First-principles data

[DFT (r2SCAN)] excess Pd atom in non-crystalline W50Si20N30, relaxation started from the biggest holes in the network, averaged over sites (remark: a learned potential made the glass): QB(Pd), relaxed site = -0.68 e, Pd Bader volume at the local minimum = 16.9 Å³, magnetic moment of Pd at its equilibrium site = 0 μB, distance from Pd to its nearest neighbor at rest = 2.35 Å
[r2SCAN ΔSCF] amorphous In-Zn oxide (In:Zn = 1:3), O atom (neighbours Zn at 1.90 Å (which has 4 O), Zn at 1.98 Å (4 O), Zn at 2.04 Å (4 O), Zn at 2.05 Å (5 O)), defect-free, quenched sample 5 (remark: not checked against measurements; a learned potential made the glass): O 1s core-level shift (CLS) from the mean O binding energy in the pristine film = -0.24 eV
[rev-vdW-DF2] decomposition of adsorbed Si2H6 to adsorbed SiH3SiH2 and adsorbed H on silicon-terminated TiSi(210) (indexed with b < c < a) (remark: this method missed its lab check; an adsorbate has partly split; the barrier may be far too high, as the path may not begin at the reactant's lowest pose; no saddle, as the path falls straight to the products): maximum energy along the proposed reaction path, relative to the adsorbed reactant = 0.32 eV
[DFT (r2SCAN)] substitutional C on Si sites at the MoSi2(110)/TaN(0001) interface (tetragonal MoSi2, N-terminated WC-type TaN), 1 solute per 0.71 nm², 4:9 surface unit cell match, twist angle 0.1°, TaN strain 2.8% and 2.5% (remark: not checked against measurements; an idealized interface, with no sites tried inside the TaN; the fracture surfaces are metastable; the host has moments that may be an artifact): bulk-to-free-surface segregation energy of a substitutional solute, bulk MoSi2 to MoSi2 fracture surface (negative ⇒ segregation favoured) = -3.72 eV
[ωB97M-V/C-PCM//B3LYP-D4] Si–O bond cleavage in Si(OH)3-OSi(NH2)3 (silicon oxynitride cluster model) by H2O in aqueous solution, in neat water with 3 additional explicit waters, associative route (remark: this method missed its lab check; in ωB97M-V/SMD it lies below a neighboring minimum, so is no barrier from that side): free energy of the Si–O bond-forming transition state TS1 relative to the isolated reactants at 25 °C = 60.6 kJ/mol
[RPBE//r2SCAN+rVV10] hydroxylated bixbyite Y2O3(111), with 3.1 bridging OH per nm², after replacing 0.5 OH per nm² by Br, reaction OH(surface) + HBr(g) → Br(surface) + H2O(g), 1.94 nm² cell (remark: not checked against measurements): avg. reaction energy, zero to current coverage = -1.01 eV
[RPBE at r2SCAN's lattice] polar orthorhombic HfO2 [Pca2_1, no. 29], N-N pair (N_{O}–N_{O}), q = +4, 4-coordinate O site, point group C1: N–N bond length at the defect = 1.135 Å
[HSE06 ΔSCF on r2SCAN+rVV10 geometries] OH-terminated α-cristobalite SiO2(101) bearing 4.9 single Si–OH groups per square nanometer, Ru atom (in a molecule with no bond to the surface; bonded to 8 C) of intact adsorbed RuCpEt(CO)2, 0.61 nm⁻² coverage (remark: not checked against measurements; less sure for a transition metal in a compound): core-level Ru 3d5/2 binding-energy shift (relative to Ru bonded to 8 C in gaseous RuCpEt(CO)2) = 0.27 eV